Simulation summary

Ce:ZrO2, tetragonal P42/nmc, 12.5% cation-site substitution, dopants ordered into adjacent cation planes in turn perpendicular to the polar-phase b axis, unstrained Zr28Ce4O64 supercell by r2SCAN+rVV10 (remark: not checked against measurements) => ⟨ε∞⟩ 5.35
amorphous Ga-Zn-O with Ga:Zn = 2:1, O atom (neighbours Ga at 1.87 Å (which has 3 O), Ga at 1.95 Å (5 O), Zn at 2.10 Å (4 O), Ga at 2.20 Å (5 O); 2.94 Å from the defect) at an O vacancy (charge +1; the missing O was bonded to 2 Ga and 2 Zn; nearest metals Ga at 1.8 Å, Ga at 2.0 Å, Zn at 2.5 Å, Zn at 2.5 Å and Zn at 2.8 Å) by HSE06 on r2SCAN geometries (remark: not checked against measurements; a learned potential made the glass; this form is never the stable one in HSE06) => isotropic ¹⁷O hyperfine constant a_iso -56.1 MHz, ¹⁷O hyperfine principal value (smallest in magnitude) -45.8 MHz, ¹⁷O hyperfine coupling Ayy (intermediate-magnitude principal value) -45.9 MHz, principal ¹⁷O hyperfine coupling constant of largest magnitude -76.4 MHz
adsorbed cyclo[C(C(C)(CH3))CHCC(CH2)CHCH] on the Ru(0001) surface by optB88-vdW//rev-vdW-DF2 (remark: the same calculation in rev-vdW-DF2 missed its lab check) => formation energy ΔEf with respect to gaseous CH4 and H2 8.31 eV
H-segregated Rh(111)/Ti(0001) coincidence interface, area per solute 1.00 nm², surface cell ratio 16:13, relative rotation 13.9°, residual Ti strain 1.6% / 1.6% by RPBE (remark: the same calculation in r2SCAN missed its lab check; an idealized interface, with no sites tried inside the Ti; the conductor would break within itself first) => ΔW_sep per solute atom (Rice-Wang), solute on the Rh fracture surface, negative for embrittlement 0.12 eV
a shorted capacitor of wurtzite Al0.67Sc0.33N (0001) between Pt(111) electrodes, 8 cation planes thick, ordered alloy with zigzag chains of the rarer cation, fcc Pt strained to fit the film, abrupt single-domain model, with 1/3 N removed for each outermost cation at its top interface, polarized toward the top interface by TASK on r2SCAN+rVV10 geometries (remark: not checked against measurements) => Ez in the film (+z along the out-of-plane polarization) -8.5 MV/cm
diamond cubic elemental silicon, Au at a substitutional site, charge +1, spin 1, about Cs symmetry, nucleus: Si with 3 Si at 2.34 to 2.35 Å and 1 Au at 2.44 Å, 2.44 Å from the atom with the most spin by HSE06 hybrid DFT (remark: the ground state is unsure; the isotropic part lacks core polarization) => smallest-magnitude principal value of the ²⁹Si hyperfine tensor -25.5 MHz, middle principal silicon-29 HFC value by magnitude -26.9 MHz, ²⁹Si principal hyperfine coupling constant of largest magnitude -77.6 MHz
In-for-Ta substitution in amorphous Ta36Si14N50, site-averaged by RPBE on r2SCAN geometries (remark: not checked against measurements; a learned potential made the glass; other atoms move most in some hops; some hops differ from the host atom's; only 1 site gave a value; sites were chosen for an easy hop of the host's atom) => activation energy of the vacancy hop relative to that of Ta itself (difference in barriers minus vacancy binding) -1.23 eV
amorphous InGaZnO4, O atom (bonded to 1 In, 1 Ga and 2 Zn; 3.30 Å from the defect) at interstitial H (charge +1; as a hydroxyl; nearest metals In at 2.6 Å, In at 2.7 Å, Ga at 3.0 Å, Ga at 3.0 Å and Zn at 3.4 Å) by HSE06 on r2SCAN geometries (remark: such values missed their lab check; a learned potential made the glass) => C_Q (e²qQ/h) of ¹⁷O 3.85 MHz
rutile germanium oxide [P42/mnm], Si substituting for Ge, N_defect = 1E+20 cm-3, zero defect charge by PBEsol (partly with r2SCAN force constants) + T-matrix and Boltzmann transport (remark: the same calculation in r2SCAN missed its lab check) => mean phonon-defect scattering rate τ⁻¹ at a frequency of 1.5 THz 0.13 ns⁻¹, mean phonon-defect scattering rate τ⁻¹ at a frequency of 2 THz 0.36 ns⁻¹, mean phonon-defect scattering rate τ⁻¹ at a frequency of 3 THz 1.6 ns⁻¹, mean phonon-defect scattering rate τ⁻¹ at a frequency of 4 THz 6.8 ns⁻¹, mean phonon-defect scattering rate τ⁻¹ at a frequency of 6 THz 38 ns⁻¹, mean phonon-defect scattering rate τ⁻¹ at a frequency of 8 THz 51 ns⁻¹
pristine Cu2O(111), ordered monolayer of the carboxylic acid C5H10O2 (R-COOH → RCOO* + H*, R = butyl, H* on a surface anion) by r2SCAN+rVV10 on rev-vdW-DF2 geometries (remark: this kind of calculation missed its lab check; a non-stoichiometric surface may be more stable; at one density or more, not every molecule is bonded to the surface; at one density or more, protons moved, so the layer isn't quite the equation's product; at one density or more, includes a rearrangement of the surface) => surface coverage giving the lowest energy per molecule, out of 3.23 and 4.84 3.23 molecules/nm²
methylated amorphous SiO2 (a model of SiOCH), with 2.8 Si-CH3 and 1.4 OH per nm², pentanenitrile adsorbed, 1.45 nm² cell by ωB97M-V//r2SCAN+rVV10 (remark: not checked against measurements; one patch of a glass that a learned potential made; the slab may have a lower form) => molecular adsorption energy, E(surface + molecule) − E(surface) − E(molecule) -0.95 eV
MoSi2 (moly disilicide) [I4/mmm], Ag substituting for Mo by r2SCAN meta-GGA => ΔV_rel, 225-site supercell 6.0 Å³, separation between the defect atom and its nearest Si neighbour 2.68 angstrom, Q_Bader(Ag), defect atom -0.27 e
thermal ALD of CoSi2 on Si-terminated CoSi2(111) from Co(iPr-dad)2, then SiH2I2, doses: 10 Pa for 2 s then 100 Pa for 10 s, with 5 s purges, iPr-dad: 1,4-diisopropyl-1,4-diazabutadiene by a mean-field microkinetic model on optB88-vdW//rev-vdW-DF2 (worse than guessing on published processes) (remark: this model missed its lab check; growth from the precursor alone may be false; the model has no sink for the precursor's carbon, so any that stays limits growth; no growth of CoSi2, with solid Si3N4 favoured; that may be false, as this functional puts deposition too far uphill; not yet steady) => net number of Co atoms deposited per unit area per cycle at 200 °C 0.00 atoms/nm², net number of Si atoms deposited per unit area per cycle at 200 °C 0.00 atoms/nm², net number of Co atoms deposited per unit area per cycle at 400 °C 0.0070 atoms/nm², net number of Si atoms deposited per unit area per cycle at 400 °C 0.014 atoms/nm²
4H-carborundum [P63mc], carbon divacancy, 4H polytype, charge -1, spin 1/2, on the quasi-cubic site of C and the quasi-cubic site of C, about C1 symmetry, nucleus: C with 4 Si at 1.88 to 1.90 Å, 1.88 Å from the atom with the most spin by HSE06 hybrid DFT => ¹³C hyperfine A-tensor eigenvalue closest to zero 14.1 MHz, ¹³C hyperfine principal value A2 (intermediate in magnitude) 14.8 MHz, ¹³C hyperfine tensor eigenvalue with the largest absolute value 25.0 MHz, core-polarization correction to the ¹³C Fermi-contact hyperfine coupling -2.80 MHz
gas-phase dissociative electron attachment e⁻ + V(vinyl)Cl3 → V(vinyl)Cl2 + Cl⁻ by r2SCAN-D4//ωB97X-D3(BJ) (remark: not checked against measurements) => 0 K thermochemical threshold energy 0.00 eV
the transition state of the gas-phase oxidative addition Mo(CO)5 + SiH4 → MoH(SiH3)(CO)5, singlet path, step 2 of 2 by ωB97X-D3(BJ) => imaginary frequency ν‡ (absolute value) 88 1/cm, d(C–Si) of the additional bond between the reactants 2.65 angstrom, bond order (Mayer) of the additional C···Si bonding interaction between the reactants 0.17, d(C–H) of the additional bond between the reactants 1.99 angstrom, bond order (Mayer) of the additional C···H bonding interaction between the reactants 0.14, Hirshfeld charge of the first reactant fragment 0.18 e